Computed values

compound; space group; functional; remark; result
Au₃NbSeTe₃; R3m; vdW-DF3-opt1; -; formation energy from the elements -0.2 eV atom⁻¹
Pt₂Cl₅F₃; Cm; TASK; doubtful; orientationally averaged effective hole mass (harmonic average) 2.391 mₑ